Simulation summary

InAu$_2$Sb (R$\bar{3}$m), +0.8% uniaxial strain along [1-100]; PET-OMat-S (machine-learned potential) (remark: doubtful: it relaxed to a cell whose proportions differ from the given one's by over 8%; without LO-TO splitting); highest zone-center phonon 101 cm⁻¹
ZrRuRhGa (F$\bar{4}$3m); SevenNet-l3i5 (machine-learned potential) (remark: without LO-TO splitting); highest zone-center phonon 178 cm⁻¹
ZrTi2GeO8 (I-4), on the lattice of Hf2ZrGeO8; MACE-MPA-0 (machine-learned potential) (remark: without LO-TO splitting); highest zone-center phonon 660 cm⁻¹
AlGaN$_2$ (R3m); DFT (r2SCAN) (remark: without LO-TO splitting); highest zone-center phonon 801 cm⁻¹
CaVPt$_2$Sn (I$\bar{4}$m2); DFT (r2SCAN) (remark: without LO-TO splitting); highest zone-center phonon 226 cm⁻¹
AgCd$_2$AlTe$_4$ (I$\bar{4}$2m), -1.5% biaxial strain in the (001) plane; DFT (r2SCAN) (remark: without LO-TO splitting); highest zone-center phonon 299 cm⁻¹
MgPb$_3$Sn$_2$S$_6$ (P3m1), on the lattice of MgPb3Sn2Se6; DFT (r2SCAN) (remark: without LO-TO splitting); highest zone-center phonon 257 cm⁻¹
InAl4N5 (R-3m), -1.6% biaxial strain in the (0001) plane; DFT (PBEsol) (remark: without LO-TO splitting); highest zone-center phonon 812 cm⁻¹
CsAcF$_4$ (P4/mmm), +3% uniaxial strain along [001], other dimensions held; DFT (r2SCAN) (remark: without LO-TO splitting); highest zone-center phonon 340 cm⁻¹
Hf4S5Te3 (P3m1), on the lattice of Ti4S5Te3; rVV10 (remark: without LO-TO splitting); highest zone-center phonon 346 cm⁻¹
Ba$_3$Y (Cmmm); DFT (PBEsol) (remark: without LO-TO splitting); highest zone-center phonon 104 cm⁻¹
SrAlGa$_4$ (P6/mmm); DFT (PBEsol) (remark: without LO-TO splitting); highest zone-center phonon 202 cm⁻¹
CoNi$_7$ (Fm$\bar{3}$m); HSE12 (remark: doubtful; without LO-TO splitting); highest zone-center phonon 313 cm⁻¹
CsPN$_2$ (Fd$\bar{3}$m); DFT (PBEsol) (remark: without LO-TO splitting); highest zone-center phonon 1178 cm⁻¹
NaAgSe (P63/mmc); DFT (PBEsol) (remark: without LO-TO splitting); highest zone-center phonon 178 cm⁻¹
In$_6$AsPS$_4$ (C2/m); DFT (r2SCAN) (remark: without LO-TO splitting); highest zone-center phonon 246 cm⁻¹
TaFeIrZn (F$\bar{4}$3m); DFT (PBEsol) (remark: without LO-TO splitting); highest zone-center phonon 236 cm⁻¹
Rb2PtS2 (Immm), on the lattice of K2PtS2; DFT (r2SCAN) (remark: without LO-TO splitting); highest zone-center phonon 368 cm⁻¹
CsVBr$_6$ (C2/m); PET-OMat-S (machine-learned potential) (remark: without LO-TO splitting); highest zone-center phonon 231 cm⁻¹
CaMgRh$_2$N$_2$ (Fmmm); hybrid DFT (HSE06) (remark: without LO-TO splitting); highest zone-center phonon 859 cm⁻¹
cubic tungsten(VI) oxide, +6.75% shear strain between [001] and [110]; DFT (PBEsol) (remark: without LO-TO splitting); highest zone-center phonon 627 cm⁻¹
CaYSe$_2$ (P4/mmm); DFT (PBEsol) (remark: without LO-TO splitting); highest zone-center phonon 232 cm⁻¹
Co2N (Pnnm); PET-OMAD-S (machine-learned potential) (remark: without LO-TO splitting); highest zone-center phonon 649 cm⁻¹
ScRuNiIn (F$\bar{4}$3m); DFT (r2SCAN) (remark: without LO-TO splitting); highest zone-center phonon 241 cm⁻¹